DFT (PBEsol) gives a (110)-oriented surface of Cu2SiS3 in No. 36 (slab thickness = 10.9 Å) an E_vac − E_VBM of 5.38 eV. DFT (PBEsol) predicts that MoRh2Cu in I4/mmm has a density of states within about 0.4 eV of the Fermi energy of 0.645 states/eV per atom. HSE06 hybrid DFT gives a (110)-oriented surface of LaNb2O6 in No. 12 (slab thickness = 14.7 Å) an electron affinity χ of 2.59 eV. DFT (PBEsol) gives the (100) surface of Pd8SnSb2 in C2/m (13.8 Å film) a vacuum work function of 4.66 eV. HISS gives the (010) surface of Mn5FeCo6 in Cmmm (6.0 Å film) (remark: doubtful: it includes the strain energy of another functional's geometry) a surface energy of 0.99 J/m². MVS gives NbCo2Al3 in No. 123 a density of states within about 0.4 eV of the Fermi energy of 0.520 states/eV per atom. optB88-vdW gives neutral V_Ir (site 3 of 3) in Ir5Rh3 in No. 65 (32-site supercell) a density of states within about 0.4 eV of the Fermi energy of 1.103 states/eV per atom. HSE06 hybrid DFT gives neutral Pt_Al in RuPtNi2Al4 in No. 123 (32-atom supercell, elemental reference states) (remark: doubtful: it includes the strain energy of another functional's geometry) an E_f of 0.97 eV. DFT (PBEsol) predicts that Hg2SSe in No. 122 has a formation energy of -0.20 eV atom⁻¹. r2SCAN+rVV10 gives Rh2PtNi in No. 123 a density of states within about 0.4 eV of the Fermi energy of 1.136 states/eV per atom, a spin polarization near the Fermi level of -33.82 % and a max. atomic spin moment ms of 1.022 Bohr magnetons. DFT (PBEsol) gives a neutral Cd vacancy (site 3 of 3) in Cd3Zn2S4Te in Imm2 (30-atom cell, from the pure elements) an E_f of 3.56 eV. AM05 predicts that rock salt magnesium telluride has a calculated bandgap energy of 0.46 eV. Experimentally, MgTe (phase not stated) has a band gap of 3.49 eV. HSE06 hybrid DFT gives the (110) surface of TaW5Mo4 in P4/mmm (4.5 Å film) a calculated bandgap energy of 0.00 eV. HSE06 hybrid DFT predicts that Rb2LiTiCl6 in No. 164 has a formation energy of -2.04 eV atom⁻¹. r2SCAN meta-GGA predicts that Bi_Te (site 2 of 6) in CsSiTe3 in No. 9 (1/24 substitution) has a calculated widest band gap in the vicinity of the Fermi level of 0.522 eV and a calculated energy of the lowest unoccupied state relative to the highest occupied state of 0.522 eV. r2SCAN+rVV10 predicts that a (110)-oriented surface of Ti4NiZn in No. 123 (slab thickness = 6.3 Å) has a vacuum work function of 4.07 eV.